| Formula | Space group | Case | Method | Remark | VBM depth below vacuum [eV] | observed |
|---|---|---|---|---|---|---|
| CaCuP(11-20) | No. 194 | thickness t = 4.0 Å | GGA-PBE | - | 3.81 | - |
| AlBN2 | - | (010) film, about 10 Å thick (on the ordered crystal's own axes), with Sc for the outermost Al | GGA-PBE | - | 3.44 | - |
| PbCdSeTe(11-20) | No. 160 | thickness t = 4.4 Å | GGA-PBE | - | 5.23 | - |
| CaZn2Sb2(11-20) | No. 164 | thickness t = 4.5 Å | GGA-PBE | - | 4.63 | - |
| rhombohedral BN | - | isolated sheet, 2-layer stack | rev-vdW-DF2 | doubtful | 5.91 | - |
| rock-salt PbSe(001) | No. 225 | thickness t = 6.2 Å | optB88-vdW | - | 4.68 | - |
| CsCl-type KI(110) | - | thickness t = 15.4 Å | PBE+SOC | - | 4.58 | KI (Fm-3m): ionisation energy = 7 eV (approximate intrinsic photoelectric threshold, photoemission threshold) |
| In2AlAs2Sb | Imm2 | (010) surface, 8.6 Å film | HSE | - | 5.07 | - |